DFT results

We ran PBE+U on NaNiO2Tl (P2_1/c) and found that its net spin moment is 0.00 μB/atom.
When Ba2NbO6Ru (P4/mmm) (+3% biaxial strain parallel to (001)) is calculated with LDA (VWN), the net spin moment is 0.10 μB/atom.
We ran DFT (PBEsol) on BiErNi (F-43m) (cell parameters taken from ScNiBi) and found that its net spin moment is 0.95 μB/atom.
When Bi2CrNiO6 (C2/c) is calculated with PBE+U, the net spin moment is 0.40 μB/atom.
We ran DFT (PBEsol) on HfWCoSi2 (I-4m2) and found that its net spin moment is 0.19 μB/atom.
When a sheet of ClFe2Sb is calculated with DFT (PBE), the net spin moment is 1.32 μB/atom.
When Mn3GaN (Pm-3m) is calculated with DFT (r2SCAN), the net spin moment is 1.69 μB/atom.
When Pr3ZnC (Pm-3m) is calculated with PBE+D4+U, the net spin moment is 1.36 μB/atom.